Compound; Space group; Functional; Relative permittivity ε_r (electronic contribution, averaged over directions); Mean long-wavelength refractive index
magnesium zirconium sulfide (Mg₂ZrS₄); C2/m; r2SCAN meta-GGA; 5.731; 2.394